Formula & Symmetry & Case & Theory & Remark & Result \\
\hline
wurtzite gallium(III) nitride & #186 & Cr replacing Ga & r2SCAN & - & nearest-neighbour Cr–N distance, charge state +3 1.76 Å; magnitude of the Cr displacement from its lattice site for defect charge +3 0.02 Å; nearest-neighbour Cr–N distance, charge state +2 1.82 Å; magnitude of the Cr displacement from its lattice site for defect charge +2 0.02 Å; nearest-neighbour Cr–N distance, charge state +1 1.88 Å; magnitude of the Cr displacement from its lattice site for defect charge +1 0.03 Å \\
YAl3N4 & #8 & interstitial Cr atom, ordered alloy & HSE06 & this charge state isn't settled & nearest-neighbour Cr–N distance, charge state +5 1.72 Å; nearest-neighbour Cr–N distance, charge state +4 1.83 Å; nearest-neighbour Cr–N distance, charge state +3 1.95 Å; nearest-neighbour Cr–N distance, charge state +2 1.98 Å; nearest-neighbour Cr–N distance, charge state 0 1.89 Å; nearest-neighbour Cr–N distance, charge state -1 1.90 Å \\
GaAl7N8 & #8 & interstitial Cr atom, ordered alloy & HSE06 & - & nearest-neighbour Cr–N distance, charge state +3 2.01 Å; nearest-neighbour Cr–N distance, charge state +2 2.07 Å; nearest-neighbour Cr–N distance, charge state +1 2.12 Å; nearest-neighbour Cr–N distance, charge state 0 1.95 Å \\